Computed values

According to DD-PBE0 on HSE06 geometries, substitutional Fe on the Hf site in hafnon (hafnium orthosilicate) (charge -1, spin 5/2, about D2d symmetry, nucleus: Fe with 8 O at 2.07 to 2.32 Å, part of the defect and with the most spin) (remark: transition-metal guests' couplings missed their lab check; the orbital term is left out, and may be large) has an isotropic ⁵⁷Fe hyperfine coupling constant A_iso of -22.5 MHz and a ⁵⁷Fe dipolar hyperfine parameter A_dip (A∥ = A_iso + 2A_dip) of -0.17 MHz. According to PBEsol on HSE06 geometries, the S–Fe complex (S(O)–Fe(Ga)) in beta-gallia in C2/m (charge 0, spin 5/2, on the O site with 3 Ga at a mean 1.91 Å and the Ga site with 6 O at a mean 2.00 Å, about C1 symmetry, nucleus: Fe with 5 O at 1.94 to 2.15 Å and 1 S at 2.31 Å, part of the defect and with the most spin) (remark: transition-metal guests' couplings missed their lab check; the orbital term is left out, and may be large) has an isotropic ⁵⁷Fe hyperfine coupling constant A_iso of -15.5 MHz and a ⁵⁷Fe dipolar hyperfine parameter A_dip (A∥ = A_iso + 2A_dip) of -0.44 MHz. According to HSE06, substitutional Fe on the Ti site in rutile (titania) (charge -1, spin 5/2, about D2h symmetry, nucleus: Fe with 6 O at 2.00 to 2.02 Å, part of the defect and with the most spin) (remark: transition-metal guests' couplings missed their lab check; the orbital term is left out, and may be large) has an isotropic ⁵⁷Fe hyperfine coupling constant A_iso of -20.6 MHz and a ⁵⁷Fe dipolar hyperfine parameter A_dip (A∥ = A_iso + 2A_dip) of -0.08 MHz. According to r2SCAN on HSE06 geometries, the Fe–Ca complex (Fe(Ga)–Ca(Ga)) in α-gallium(III) nitride (charge +1, spin 5/2, about Cs symmetry, nucleus: Fe with 4 N at 1.83 to 1.94 Å, part of the defect and with the most spin) (remark: transition-metal guests' couplings missed their lab check; the ground state is unsure; the orbital term is left out, and may be large) has an isotropic ⁵⁷Fe hyperfine coupling constant A_iso of -7.89 MHz and a ⁵⁷Fe dipolar hyperfine parameter A_dip (A∥ = A_iso + 2A_dip) of -1.29 MHz.